Computed values

Ga₇InSe₇S (space group P3m1) (at a pressure of 4.5 GPa) was studied in r²SCAN+D3(BJ), where its V/N equals 22.3 Å^3/atom.